Computed values

Formula  Space group  Functional  Remark  ΔE_f [eV/atom]
tetragonal CuZn₂GaS₄  I-42m, No. 121  DFT-PBE  -  -0.70
HgZn5Te6  Cm  DFT-r2SCAN  -  -0.50
cubic MgCd₃O₄  Pm-3m, No. 221  revTPSS  -  -1.39
orthorhombic Al₂SeS  Pmn2₁, No. 31  DFT-r2SCAN  doubtful: it includes the strain energy of another functional's geometry  -0.87
rhombohedral YTaMoW₃  R3m, No. 160  DFT-r2SCAN  doubtful: it includes the strain energy of another functional's geometry  0.11
monoclinic ZrHf₃N₄  C2/m, No. 12  DFT-PBE  -  -1.89
cubic La₂MnGa₆  Fm-3m, No. 225  MACE-MPA-0 (machine-learned potential)  -  -0.59
L10 NiFe  P4/mmm  DFT-PBE  -  -0.07